{"formula": "zinc blende GaAs", "sg": "F4̄3m", "case": "point defect Ir_Ga, q = +1, spin S = 1/2", "xc": "GGA-PBEsol", "remark": "rough, as its electronic state depends on the k-points", "on-site force constant of Ir along the softest direction [eV/Å²]": 16.2, "intermediate principal on-site spring constant k_mid of iridium [eV/Å²]": 16.2, "on-site spring constant k_max of iridium in the direction of greatest stiffness [eV/Å²]": 16.3}